Simulation summary

Compound & Space group & Theory & Remark & ΔH$_{mix}$ relative to Sb$_{2}$SSeTe (Pm) and Bi$_{2}$SSeTe (Pm) [meV/atom] \\
\hline
BiSbSSeTe & Pm & PBEsol+D3 & doubtful: it includes the strain energy of another functional's geometry & -9.003 \\